## Au2Ge (Fm-3m), on the lattice of Au2Si
PET-OMat-S (machine-learned potential) results
G_VRH: 32.57 GPa
modulus of elasticity (Hill average): 91.00 GPa
single-crystal elastic constant C11: 195.0 GPa
single-crystal elastic constant C12: 123.8 GPa
single-crystal elastic constant C44: 30.68 GPa
VRH Poisson's ratio: 0.397